Task: estimate the LAK on r2SCAN geometries result for an O atom (bonded to 1 In, 1 Ga and 2 Zn; 2.42 Å from the defect) at an O vacancy holding one H (charge -1; as H on metal; the missing O was bonded to 2 Ga and 1 Zn; nearest metals Ga at 1.8 Å, Zn at 2.0 Å, Ga at 2.8 Å, Zn at 3.1 Å and Zn at 3.6 Å) in low-density amorphous InGaZnO<sub>4</sub> (5.24 g/cm³) (remark: such values missed their lab check; a learned potential made the glass; it may ionize in a larger cell; metals trap two of the electrons, and in HSE06 such forms are almost never as stable as charge +1; the sign means little, as η is near 1).
Answer: oxygen-17 quadrupolar coupling C_Q -1.44 MHz